DFT results

When rhombohedral Na3MoO3F3 in No. 146 (-1.5% (0001) biaxial strain) is calculated with PET-OMat-S (machine-learned potential), the E_strain is 1.797 meV per atom and the average in-plane stress (tensile positive) is -1.379 GPa. We ran GGA-PBEsol on trigonal InGa2Al3Sb6 in No. 156 (+1% (11-20) biaxial strain) and found that its E_strain is 1.704 meV per atom and its average in-plane stress (tensile positive) is 0.900 GPa. We ran GGA-PBEsol on tetragonal hafnia (HfO2) in No. 137 (shear strain of +5.4% between the [001] and [110] directions) and found that its E_strain is 3.345 meV per atom and its shearing stress is 1.812 GPa. We ran PET-OMat-S (machine-learned potential) on B20 RuGe in P213 (+2% uniaxial strain along [111]) and found that its E_strain is 4.288 meV per atom and its uniaxial stress (tension positive) is 4.570 GPa. When orthorhombic Ag2ZnSiS4 in No. 31 (+2% equibiaxial strain in (001), other strain components zero) is calculated with r²SCAN, the E_strain is 7.247 meV per atom and the average in-plane stress (tensile positive) is 2.671 GPa. When rhombohedral Ag2InSnSb2 in No. 160 (-2.25% strain along [0001], no Poisson relaxation) is calculated with PET-OMat-S (machine-learned potential), the E_strain is 2.478 meV per atom and the uniaxial stress (tension positive) is -1.342 GPa. When wurtzite BP in P63mc (-0.8% uniaxial strain along [0001]) is calculated with LDA, the E_strain is 1.286 meV per atom and the uniaxial stress (tension positive) is -3.914 GPa. When cubic NbCoSi in No. 216 (+4.5% strain along [111], no Poisson relaxation) is calculated with rSCAN, the E_strain is 29.53 meV per atom and the uniaxial stress (tension positive) is 14.12 GPa. When monoclinic Zn3PI3 in No. 6 (-3.6% strain along [100], no Poisson relaxation) is calculated with LDA, the E_strain is 8.991 meV per atom and the uniaxial stress (tension positive) is -2.962 GPa. We ran PET-MAD-S 1.6 (machine-learned potential) on BaSnF6 in Fm-3m (+1.6% biaxial strain in the (001) plane, other dimensions held) and found that its E_strain is 3.826 meV per atom and its average in-plane stress (tensile positive) is 1.510 GPa. We ran r²SCAN on rhombohedral Sc2CS in No. 160 (+2% equibiaxial strain in (0001), other strain components zero) and found that its E_strain is 11.94 meV per atom and its average in-plane stress (tensile positive) is 6.101 GPa. When rhombohedral As2SSe2 in No. 166 (+3% equibiaxial strain in (0001), other strain components zero) is calculated with LDA, the E_strain is 18.37 meV per atom and the average in-plane stress (tensile positive) is 4.422 GPa. We ran r2SCAN+D3(BJ)-ATM on tetragonal Ba2Ag2SeTeF2 in No. 99 (+3% (100) biaxial strain) and found that its E_strain is 11.61 meV per atom and its average in-plane stress (tensile positive) is 2.549 GPa. When cubic mercuric telluride (HgTe) in No. 216 (uniaxial [110] strain of -1.5%) is calculated with Stillinger-Weber (force field), the E_strain is 0.974 meV per atom and the uniaxial stress (tension positive) is -0.615 GPa. We ran LDA on trigonal HfTi2S6 in No. 162 (-1.5% (0001) biaxial strain) and found that its E_strain is 4.654 meV per atom and its average in-plane stress (tensile positive) is -2.677 GPa. When tetragonal niobium arsenide (NbAs) in No. 109 (+2.4% (100) biaxial strain) is calculated with PET-MAD-S 1.6 (machine-learned potential), the E_strain is 13.68 meV per atom and the average in-plane stress (tensile positive) is 5.067 GPa.